Calculations on Y3Sc2SiTe5 (C2/m) with HISS yield a theoretical bandgap energy of 0.00 eV.
Calculations on an Ir substitutional on Co (13-fold site) in Fe7Co5Pd2 (P4/mmm) (doped with 20% iridium) with GGA-PBEsol yield a density of states N(E) averaged over approximately E_F ± 0.4 eV of 0.937 states/eV per atom, a spin polarization near the Fermi level of -42.79 %, a total spin magnetic moment of the cell of 26.94 Bohr magnetons and a highest spin magnetic moment among all atomic sites of 2.868 Bohr magnetons.
Calculations on Pt4SSe4Te3 (Pm) with HSE06+D3(BJ) yield a theoretical bandgap energy of 0.00 eV.
With HSE12, we obtain for the (001) surface of Ta2Pd (Fmmm) (12.8 Å film) a theoretical bandgap energy of 0.00 eV.
With vdW-DF2, we obtain for PbZnSe2 (P63mc) (remark: doubtful: it includes the strain energy of another functional's geometry) a formation energy per atom of -0.55 eV/atom.
With GAM, we obtain for a neutral missing In atom in AgAu2InSb2 (P-4m2) (24 atoms per supercell) a density of states N(E) averaged over approximately E_F ± 0.4 eV of 0.381 states/eV per atom.
With mBEEF, we obtain for a Cu substitutional on Ni (site 3 of 4) in Fe6PtPdNi4 (P4mm) (doped with 12.5% copper) a density of states N(E) averaged over approximately E_F ± 0.4 eV of 0.647 states/eV per atom, a spin polarization near the Fermi level of -54.27 %, a total spin magnetic moment of the cell of 41.42 Bohr magnetons and a highest spin magnetic moment among all atomic sites of 3.008 Bohr magnetons.
With mBEEF, we obtain for a (100)-oriented InGaAs2 surface (P-4m2) (18.7 Å thick layer) a theoretical E_g (direct) of 0.740 eV. In the lab, Ga0.5In0.5As (alloy, F-43m) shows a band gap of 0.72 eV (polycrystal, 300 K, direct, n = 5e16 to 2.5e18 cm-3, photoconductivity).